Computed values

low-density a-InGaZnO₄ (ρ = 5.53 g/cm³), O atom (bonded to 1 In and 2 Ga; 2.79 Å from the defect) at interstitial H (charge -1; as a hydroxyl; nearest metals Zn at 2.5 Å, Ga at 2.6 Å, In at 2.7 Å, Zn at 2.8 Å and Ga at 3.0 Å); r²SCAN (remark: such values missed their lab check; a learned potential made the glass; the structure isn't a minimum in HSE06; metals trap two of the electrons, and in HSE06 such forms are almost never as stable as charge +1; includes a lasting rearrangement of the glass); ¹⁷O quadrupolar coupling constant C_Q: 6.72 MHz; quadrupole asymmetry parameter η: 0.35